With r2SCAN+rVV10 with HSE06 band edges, we obtain for a MgI2(0001)/SnF3(111) junction a ΔE_v (film relative to the substrate) of 0.742 eV and a ΔE_c (film relative to the substrate) of 0.909 eV. Calculations on a CuScS2(11-20)/InP(110) junction with r2SCAN+rVV10 with HSE06 band edges yield a ΔE_v (film relative to the substrate) of 0.285 eV and a ΔE_c (film relative to the substrate) of 0.751 eV. With r2SCAN+rVV10 with HSE06 band edges, we obtain for a Si2N2O(110)/tetragonal HfO2(100) junction, lattice match 2 a ΔE_v (film relative to the substrate) of 0.954 eV and a ΔE_c (film relative to the substrate) of 1.30 eV. With r2SCAN+rVV10 with HSE06 band edges, we obtain for a Na2PtO2(010)/Ge(110) junction, lattice match 2 a ΔE_v (film relative to the substrate) of -1.77 eV and a ΔE_c (film relative to the substrate) of 0.743 eV. With r2SCAN+rVV10 with HSE06 band edges, we obtain for a Ba2MgWO6(110)/Si(100) junction, lattice match 4 a ΔE_v (film relative to the substrate) of -3.55 eV and a ΔE_c (film relative to the substrate) of -0.378 eV. With r2SCAN+rVV10 with HSE06 band edges, we obtain for an AlP(100)/cubic CdS(110) junction a ΔE_v (film relative to the substrate) of 0.532 eV and a ΔE_c (film relative to the substrate) of 0.687 eV. With r2SCAN+rVV10 with HSE06 band edges, we obtain for a rhombohedral MoS2(0001)/PdSe(001) junction a ΔE_v (film relative to the substrate) of -0.308 eV and a ΔE_c (film relative to the substrate) of 0.194 eV. With r2SCAN+rVV10 with HSE06 band edges, we obtain for P2/c ZnWO4(010) on P63/mmc InSe(0001) a ΔE_v (film relative to the substrate) of -2.66 eV and a ΔE_c (film relative to the substrate) of 0.564 eV. Calculations on an ε-GaSe(0001)/tetragonal PbTiO3(100) junction with r2SCAN+rVV10 with HSE06 band edges yield a ΔE_v (film relative to the substrate) of 0.492 eV and a ΔE_c (film relative to the substrate) of -0.585 eV. Calculations on a SiGe(110)/SiS2(010) junction with r2SCAN+rVV10 with HSE06 band edges yield a ΔE_v (film relative to the substrate) of 2.31 eV and a ΔE_c (film relative to the substrate) of -0.560 eV. Calculations on a WSe2(0001)/InAs(110) junction, lattice match 2 with r2SCAN+rVV10 with HSE06 band edges yield a ΔE_v (film relative to the substrate) of -0.0545 eV and a ΔE_c (film relative to the substrate) of 1.07 eV. With r2SCAN+rVV10 with HSE06 band edges, we obtain for a CuInSe2(101)/InGaSb2(100) [zincblende (110)] junction a ΔE_v (film relative to the substrate) of -0.637 eV and a ΔE_c (film relative to the substrate) of -0.00761 eV. Calculations on I-42d CuGaS2(101) on Fm-3m Na2Se(110), fit 2 with r2SCAN+rVV10 with HSE06 band edges yield a ΔE_v (film relative to the substrate) of 0.740 eV and a ΔE_c (film relative to the substrate) of -0.0239 eV. With r2SCAN+rVV10 with HSE06 band edges, we obtain for P-3m1 HfS2(0001) on Pnnm RuSb2(010), fit 2 a ΔE_v (film relative to the substrate) of -1.12 eV and a ΔE_c (film relative to the substrate) of 0.200 eV. With r2SCAN+rVV10 with HSE06 band edges, we obtain for a ZnTe(110)/Si2CN4(100) junction a ΔE_v (film relative to the substrate) of 1.19 eV and a ΔE_c (film relative to the substrate) of -2.54 eV. With r2SCAN+rVV10 with HSE06 band edges, we obtain for a PbSe(100)/RbF(100) junction a ΔE_v (film relative to the substrate) of 4.13 eV and a ΔE_c (film relative to the substrate) of -3.30 eV. With r2SCAN+rVV10 with HSE06 band edges, we obtain for an YInO3(10-10)/TiO2(110) [P42/mnm] junction a ΔE_v (film relative to the substrate) of -0.0727 eV and a ΔE_c (film relative to the substrate) of 0.127 eV. Calculations on P4mm BaTiO3(110) on Pna21 CdP2(100) with r2SCAN+rVV10 with HSE06 band edges yield a ΔE_v (film relative to the substrate) of -2.46 eV and a ΔE_c (film relative to the substrate) of -1.29 eV. With r2SCAN+rVV10 with HSE06 band edges, we obtain for a BaO2(110)/Ag2BaS2(10-11) junction, lattice match 2 a ΔE_v (film relative to the substrate) of -0.912 eV and a ΔE_c (film relative to the substrate) of 0.958 eV. Calculations on a GaSb(100)/Sr2TiO4(001) junction with r2SCAN+rVV10 with HSE06 band edges yield a ΔE_v (film relative to the substrate) of 3.42 eV and a ΔE_c (film relative to the substrate) of 0.503 eV. Calculations on a ZnTe(110)/Sr3SiO(100) junction with r2SCAN+rVV10 with HSE06 band edges yield a ΔE_v (film relative to the substrate) of -1.09 eV and a ΔE_c (film relative to the substrate) of 0.261 eV. Calculations on a hexagonal MoTe2(0001)/Pd3P2S8(0001) junction with r2SCAN+rVV10 with HSE06 band edges yield a ΔE_v (film relative to the substrate) of 1.88 eV and a ΔE_c (film relative to the substrate) of 0.565 eV. With r2SCAN+rVV10 with HSE06 band edges, we obtain for P-3m1 ZrS2(0001) on P21/c La2SiO5(10-1) a ΔE_v (film relative to the substrate) of 0.153 eV and a ΔE_c (film relative to the substrate) of -4.42 eV. With r2SCAN+rVV10 with HSE06 band edges, we obtain for I-42d CuInS2(110) on Pm-3m KMgH3(110) a ΔE_v (film relative to the substrate) of 1.17 eV and a ΔE_c (film relative to the substrate) of -1.26 eV.